Computed values

With hybrid DFT (HSE06), we obtain for Te on O's site in monoclinic HfO2 [P21/c] (charge -1, spin 1/2, on the O site with 3 Hf at a mean 2.08 Å, about C1 symmetry, nucleus: Hf with 7 O at 2.04 to 2.28 Å, 3.03 Å from the atom with the most spin) (remark: hardly checked against measurements for such a metal; the orbital term is left out, and may be large; the isotropic part lacks core polarization) an isotropic component of the ¹⁷⁷Hf hyperfine tensor of -21.6 MHz and an axial part (A∥ − A_iso)/2 of the ¹⁷⁷Hf hyperfine tensor of 5.97 MHz.